Simulation summary

Crystal  System  Theory  Remark  h_B above the clean-surface top atomic plane [Å]  Minimum B–W interatomic distance [Å]  Bader charge on B [e]
B at a subsurface interstitial site of W(100)  1.2 B/nm², most stable site at depth ≤ 2.15 Å  rev-vdW-DF2  a host atom moved far off its site  -0.75  2.18  -0.92